{"formula": "BBaCuSe3 (001) surface", "sg": "C2/m, No. 12", "case": "21.2 Å thick layer", "xc": "r²SCAN+D4+SOC", "remark": "doubtful: it includes the strain energy of another functional's geometry", "surface formation energy [J/m²]": 0.2}
{"formula": "CaNiGe", "sg": "P4/nmm", "case": "(100) surface, 6.2 Å film", "xc": "SevenNet-0 (machine-learned potential)", "surface formation energy [J/m²]": 0.7}